Y₂PTe in R3̄m, (112̄0) face, film 8.1 angstroms in thickness | GAM | electronic DOS in a window of about ±0.2 eV centered on the Fermi energy 0.525 states/eV per atom
CaNb₂O₆ in C2/m | PET-MAD-S 1.6+D3(BJ) (machine-learned potential) | bulk elastic modulus 100 GPa
Sc₆Si₂C in Fm3̄m, (111) face, film 10.0 angstroms in thickness | HSE (remark: doubtful: it includes the strain energy of another functional's geometry) | surface energy γ 1.16 J/m^2
Mg₅P₈ in C2/m | HSE | calculated largest energy gap near the Fermi level 1.157 eV | calculated electronic gap between occupied and empty levels 1.157 eV
KNaMg₂P₂ in P4mm, neutral vacant Mg site, supercell size: 24 atoms, reference: pure elements | MACE-MPA-0+D3(BJ) (machine-learned potential) | defect formation enthalpy ΔHf 2.97 eV
Ti₃Ta₂NbRu₆ in P4mm, neutral vacant Ti site (site 1 of 3), periodic cell with 24 atoms | GGA-PBEsol | electronic DOS in a window of about ±0.4 eV centered on the Fermi energy 0.593 states/eV per atom
Y₂InN in R3̄m, substitutional P on the N site, substitution level 1/7 | r²SCAN | electronic DOS in a window of about ±0.4 eV centered on the Fermi energy 0.478 states/eV per atom
CaMg₄Ge₃ in P4/mmm | rVV10 | electronic DOS in a window of about ±0.4 eV centered on the Fermi energy 0.216 states/eV per atom
HfSeTe in C2/m, isolated sheet, thickness of 2 layers | rVV10 | cleaving energy 0.41 J/m^2
WSn3S4Se4 in R3m | TM | electronic DOS in a window of about ±0.4 eV centered on the Fermi energy 0.425 states/eV per atom
GaAl₆NP₆ in Cm, substitutional Cd on the Al site (site 2 of 6), substitution level 1/18 | LDA (remark: doubtful: it includes the strain energy of another functional's geometry) | ΔE_sub 2.08 eV
Nb₂V₃Fe in R3̄m, substitutional Os on the Fe site, substitution level 1/4 | MS-B86bl (remark: doubtful: it includes the strain energy of another functional's geometry) | ΔE_sub -0.90 eV
TiTa₂Nb₃C₃ in R3, substitutional Hf on the Ti site, substitution level 1/4 | GGA-PBEsol | electronic DOS in a window of about ±0.4 eV centered on the Fermi energy 0.563 states/eV per atom
SrAuAs in P6̄m2, (112̄0) face, film 11.0 angstroms in thickness | r²SCAN | electronic DOS in a window of about ±0.2 eV centered on the Fermi energy 0.164 states/eV per atom
TiNb₅Mo₆ in Immm, neutral vacant Mo site (next to 7 Nb and 1 Ti), supercell size: 24 atoms, reference: pure elements | r²SCAN | defect formation enthalpy ΔHf 2.96 eV
TiTaW₂ in Imm2, (010) face, film 9.0 angstroms in thickness | r²SCAN | surface energy γ 2.79 J/m^2